{"formula": "wurtzite GaN with Ca on 25% of the cation sites and Ta on 12.5% of the cation sites", "case": "stress-free, one quasi-random Ga30Ca12Ta6N48 cell, single domain", "xc": "r2SCAN+rVV10", "remark": "not checked against measurements; functionals disagree widely", "piezoelectric constant e33 [C/m²]": 0.27}
{"formula": "wurtzite GaN with Zn on 16.7% of the cation sites and Nb on 8.33% of the cation sites", "case": "stress-free, one quasi-random Ga36Zn8Nb4N48 cell, single domain", "xc": "HSE", "remark": "not checked against measurements", "piezoelectric constant e33 [C/m²]": 0.85, "piezoelectric constant e31 [C/m²]": -0.32, "piezoelectric constant e15 [C/m²]": -0.22, "piezoelectric constant e31,f of a clamped film [C/m²]": -0.57}
{"formula": "Gd- and F-doped o-HfO₂ (Pca2₁), Gd on 3.12% of cation sites and F on 1.56% of anion sites", "case": "zero external stress, one Hf₃₁GdO₆₃F SQS supercell, one domain, index 1 for the long axis and 3 for the polar axis, pointing along P relative to fluorite", "xc": "DFT-LDA", "remark": "not checked against measurements", "piezoelectric constant e33 [C/m²]": -1.46, "piezoelectric constant e31 [C/m²]": -1.25, "piezoelectric constant e32 [C/m²]": -1.35, "piezoelectric constant e15 [C/m²]": -0.16, "piezoelectric constant e24 [C/m²]": 0.71}
{"formula": "orthorhombic Pca2_1 HfO₂:Y (6.25% of cation sites) with compensating vacancies on 1.56% and additional uncompensated vacancies on 1.56% of the O sites", "case": "zero external stress, one Hf₃₀Y₂O₆₂ SQS supercell, one domain, index 1 for the long axis and 3 for the polar axis, pointing along P relative to fluorite", "xc": "HSE", "remark": "not checked against measurements", "piezoelectric constant e33 [C/m²]": -1.24, "piezoelectric constant e31 [C/m²]": -1.46, "piezoelectric constant e32 [C/m²]": -1.23, "piezoelectric constant e15 [C/m²]": -0.23, "piezoelectric constant e24 [C/m²]": 0.55}
{"formula": "La- and F-doped o-HfO₂ (Pca2₁), La on 6.25% of cation sites and F on 3.12% of anion sites", "case": "zero external stress, one Hf₃₀La₂O₆₂F₂ SQS supercell, one domain, index 1 for the long axis and 3 for the polar axis, pointing along P relative to fluorite", "xc": "DFT-LDA", "remark": "not checked against measurements", "piezoelectric constant e33 [C/m²]": -1.48, "piezoelectric constant e31 [C/m²]": -1.32, "piezoelectric constant e32 [C/m²]": -1.20, "piezoelectric constant e15 [C/m²]": -0.16, "piezoelectric constant e24 [C/m²]": 0.76}
{"formula": "GaN (wurtzite), Ca content 16.7% and Ti content 16.7% of cation sites", "case": "(0001) growth plane, +2% biaxial strain, one quasi-random Ga₃₂Ca₈Ti₈N₄₈ simulation cell, free of domain walls", "xc": "r2SCAN+rVV10", "remark": "not checked against measurements", "piezoelectric constant e33 [C/m²]": 1.52, "piezoelectric constant e31 [C/m²]": -0.26, "piezoelectric constant e15 [C/m²]": -0.15, "piezoelectric constant e31,f of a clamped film [C/m²]": -0.98}
{"formula": "ZrO₂ (polar orthorhombic Pca2₁) doped with Gd on 6.25% of the cation sublattice and charge-balanced by vacancies on 1.56% of O sites", "case": "film orientation (001), biaxial strain +1%, alloy model: one Zr₃₀Gd₂O₆₃ SQS, domain state: single, tensor axes: 1 = long axis, 3 = P direction from the fluorite reference", "xc": "DFT-LDA", "remark": "not checked against measurements", "piezoelectric constant e33 [C/m²]": -1.68, "piezoelectric constant e31 [C/m²]": -0.71, "piezoelectric constant e32 [C/m²]": -1.47, "piezoelectric constant e15 [C/m²]": -0.07, "piezoelectric constant e24 [C/m²]": 0.82}
{"formula": "AlN (wurtzite), Mg content 25% and Ta content 12.5% of cation sites", "case": "(0001) growth plane, -1% biaxial strain, one quasi-random Al₃₀Mg₁₂Ta₆N₄₈ simulation cell, free of domain walls", "xc": "r2SCAN+rVV10", "remark": "not checked against measurements", "piezoelectric constant e33 [C/m²]": 1.76, "piezoelectric constant e31 [C/m²]": -0.61, "piezoelectric constant e15 [C/m²]": -0.35, "piezoelectric constant e31,f of a clamped film [C/m²]": -1.37}
{"formula": "HfO₂ (polar orthorhombic Pca2₁) doped with Dy on 18.8% of the cation sublattice and charge-balanced by vacancies on 4.69% of O sites", "case": "zero external stress, one Hf₂₆Dy₆O₆₁ SQS supercell, one domain, index 1 for the long axis and 3 for the polar axis, pointing along P relative to fluorite", "xc": "r²SCAN", "remark": "not checked against measurements; the polar phase is strongly distorted", "piezoelectric constant e33 [C/m²]": -0.22, "piezoelectric constant e31 [C/m²]": 0.06, "piezoelectric constant e32 [C/m²]": -0.25, "piezoelectric constant e15 [C/m²]": 0.21, "piezoelectric constant e24 [C/m²]": 0.64}
{"formula": "wurtzite AlN with Mg on 16.7% of the cation sites and Hf on 16.7% of the cation sites", "case": "(0001) film at -1% biaxial strain, one quasi-random Al32Mg8Hf8N48 cell, single domain", "xc": "r²SCAN", "remark": "not checked against measurements", "piezoelectric constant e33 [C/m²]": 1.97, "piezoelectric constant e31 [C/m²]": -0.68, "piezoelectric constant e15 [C/m²]": -0.34, "piezoelectric constant e31,f of a clamped film [C/m²]": -1.60}
{"formula": "ZnO (wurtzite), Cd content 25% of cation sites", "case": "cell and ions relaxed to zero stress, one Zn₃₆Cd₁₂O₄₈ SQS cell, single ferroelectric domain", "xc": "r2SCAN+rVV10", "remark": "not checked against measurements", "piezoelectric constant e33 [C/m²]": 1.46, "piezoelectric constant e31 [C/m²]": -0.68, "piezoelectric constant e15 [C/m²]": -0.54, "piezoelectric constant e31,f of a clamped film [C/m²]": -1.57}
{"formula": "wurtzite-structure Al₀.₇₅Sc₀.₂₅N with 6.25% cation-site occupancy by silicon and 2.08% charge-compensating metal-site vacancies", "case": "cell and ions relaxed to zero stress, one Al₃₂Sc₁₂Si₃N₄₈ SQS cell, single ferroelectric domain", "xc": "r2SCAN+rVV10", "remark": "not checked against measurements", "piezoelectric constant e33 [C/m²]": 2.23, "piezoelectric constant e31 [C/m²]": -0.59, "piezoelectric constant e15 [C/m²]": -0.28, "piezoelectric constant e31,f of a clamped film [C/m²]": -1.69}
{"formula": "wurtzite ZnO with La on 8.33% of the cation sites and compensating vacancies on 4.17% of the cation sites", "case": "stress-free, one quasi-random Zn42La4O48 cell, single domain", "xc": "DFT-LDA", "remark": "not checked against measurements", "piezoelectric constant e33 [C/m²]": 1.30, "piezoelectric constant e31 [C/m²]": -0.48, "piezoelectric constant e15 [C/m²]": -0.32, "piezoelectric constant e31,f of a clamped film [C/m²]": -1.12}
{"formula": "polar orthorhombic (Pca21) ZrO₂ with La on 6.25% of the cation sites and compensating vacancies on 1.56% of the O sites, with the dopants filling adjacent cation planes in turn, normal to the polar phase's b axis", "case": "fully relaxed (zero stress), Zr₃₀La₂O₆₃ supercell, single ferroelectric domain, Voigt axes 1 ∥ long lattice vector and 3 ∥ P counted from fluorite", "xc": "HSE", "remark": "not checked against measurements", "piezoelectric constant e33 [C/m²]": -1.44, "piezoelectric constant e31 [C/m²]": -2.22, "piezoelectric constant e32 [C/m²]": -1.68, "piezoelectric constant e15 [C/m²]": -0.49, "piezoelectric constant e24 [C/m²]": 0.57}
{"formula": "Pca2_1 Hf₀.₅Zr₀.₅O₂:(Y,Ti) with 6.25% Y and 3.12% Ti on the cation sublattice and 1.56% charge-compensating V_O on the O sublattice", "case": "zero external stress, one Zr₁₅Hf₁₄Y₂TiO₆₃ SQS supercell, one domain, index 1 for the long axis and 3 for the polar axis, pointing along P relative to fluorite", "xc": "GGA-PBEsol", "remark": "not checked against measurements", "piezoelectric constant e33 [C/m²]": -1.20, "piezoelectric constant e31 [C/m²]": -1.39, "piezoelectric constant e32 [C/m²]": -1.42, "piezoelectric constant e15 [C/m²]": -0.15, "piezoelectric constant e24 [C/m²]": 0.76}
{"formula": "Pca2_1 Hf₀.₅Zr₀.₅O₂:(Al,Ga) with 6.25% Al and 6.25% Ga on the cation sublattice and 3.12% charge-compensating V_O on the O sublattice", "case": "zero external stress, one Hf₁₄Zr₁₄Al₂Ga₂O₆₂ SQS supercell, one domain, index 1 for the long axis and 3 for the polar axis, pointing along P relative to fluorite", "xc": "DFT-LDA", "remark": "not checked against measurements", "piezoelectric constant e33 [C/m²]": -1.67, "piezoelectric constant e31 [C/m²]": -0.98, "piezoelectric constant e32 [C/m²]": -1.48, "piezoelectric constant e15 [C/m²]": -0.12, "piezoelectric constant e24 [C/m²]": 0.90}
{"formula": "Al₀.₆₇Sc₀.₃₃N (wurtzite), In content 4.17% of cation sites", "case": "cell and ions relaxed to zero stress, one Al₃₀Sc₁₆In₂N₄₈ SQS cell, single ferroelectric domain", "xc": "r2SCAN+rVV10", "remark": "not checked against measurements", "piezoelectric constant e33 [C/m²]": 2.48, "piezoelectric constant e31 [C/m²]": -0.74, "piezoelectric constant e15 [C/m²]": -0.25, "piezoelectric constant e31,f of a clamped film [C/m²]": -2.34}
{"formula": "Hf₀.₅Zr₀.₅O₂ (polar orthorhombic Pca2₁) doped with B on 12.5% of the cation sublattice and charge-balanced by vacancies on 3.12% of O sites", "case": "zero external stress, one Hf₁₄Zr₁₄B₄O₆₂ SQS supercell, one domain, index 1 for the long axis and 3 for the polar axis, pointing along P relative to fluorite", "xc": "r2SCAN+rVV10", "remark": "not checked against measurements", "piezoelectric constant e33 [C/m²]": -0.96, "piezoelectric constant e31 [C/m²]": -1.13, "piezoelectric constant e32 [C/m²]": -0.73, "piezoelectric constant e15 [C/m²]": -0.18, "piezoelectric constant e24 [C/m²]": 0.33}
{"formula": "Al₀.₆₇Sc₀.₃₃N (wurtzite), Zn content 8.33% and Hf content 8.33% of cation sites", "case": "cell and ions relaxed to zero stress, one Al₂₄Sc₁₆Hf₄Zn₄N₄₈ SQS cell, single ferroelectric domain", "xc": "HSE", "remark": "not checked against measurements; functionals disagree widely", "piezoelectric constant e33 [C/m²]": 3.17}
{"formula": "polar orthorhombic (Pca21) HfO2 with Ce on 6.25% of the cation sites, with the dopants filling adjacent cation planes in turn, normal to the polar phase's b axis", "case": "stress-free, Hf30Ce2O64 cell, single domain, axis 1 the long one and 3 along the polarization as counted from fluorite", "xc": "r2SCAN+rVV10", "remark": "not checked against measurements", "piezoelectric constant e33 [C/m²]": -1.57, "piezoelectric constant e31 [C/m²]": -1.57, "piezoelectric constant e32 [C/m²]": -1.49, "piezoelectric constant e15 [C/m²]": -0.21, "piezoelectric constant e24 [C/m²]": 0.63}
{"formula": "Pca2₁ HfO₂", "case": "film orientation (111), biaxial strain +1%, domain state: single, tensor axes: 1 = long axis, 3 = P direction from the fluorite reference", "xc": "r2SCAN+rVV10", "remark": "not checked against measurements", "piezoelectric constant e33 [C/m²]": -1.34, "piezoelectric constant e31 [C/m²]": -1.89, "piezoelectric constant e32 [C/m²]": -1.49, "piezoelectric constant e15 [C/m²]": -0.31, "piezoelectric constant e24 [C/m²]": 0.63}
{"formula": "wurtzite AlN with Hf on 8.33% of the cation sites and C on 8.33% of the anion sites", "case": "stress-free, one quasi-random Al44Hf4C4N44 cell, single domain", "xc": "r2SCAN+rVV10", "remark": "not checked against measurements", "piezoelectric constant e33 [C/m²]": 2.17, "piezoelectric constant e31 [C/m²]": -0.71, "piezoelectric constant e15 [C/m²]": -0.24, "piezoelectric constant e31,f of a clamped film [C/m²]": -1.41}
{"formula": "HfO₂ (polar orthorhombic Pca2₁) doped with Gd on 12.5% of the cation sublattice and charge-balanced by vacancies on 3.12% of O sites", "case": "film orientation (111), biaxial strain -2%, alloy model: one Hf₂₈Gd₄O₆₂ SQS, domain state: single, tensor axes: 1 = long axis, 3 = P direction from the fluorite reference", "xc": "GGA-PBEsol", "remark": "not checked against measurements", "piezoelectric constant e33 [C/m²]": -1.09, "piezoelectric constant e31 [C/m²]": -0.50, "piezoelectric constant e32 [C/m²]": -1.01, "piezoelectric constant e15 [C/m²]": 0.13, "piezoelectric constant e24 [C/m²]": 0.69}
{"formula": "polar orthorhombic (Pca21) HfO2 with La on 6.25% of the cation sites and Nb on 6.25% of the cation sites", "case": "(001) film at 0% biaxial strain, one quasi-random Hf28La2Nb2O64 cell, single domain, axis 1 the long one and 3 along the polarization as counted from fluorite", "xc": "r2SCAN+rVV10", "remark": "not checked against measurements", "piezoelectric constant e33 [C/m²]": -1.60, "piezoelectric constant e31 [C/m²]": -1.94, "piezoelectric constant e32 [C/m²]": -1.51, "piezoelectric constant e15 [C/m²]": -0.28, "piezoelectric constant e24 [C/m²]": 0.70}